Computed values

trigonal CeN₃Y₂ (No. 164) by DFT-r2SCAN -> cell volume per atom 15.2 Å3/atom
orthorhombic Si₁₁Sr₈ (No. 44) by DFT-r2SCAN -> cell volume per atom 25.8 Å3/atom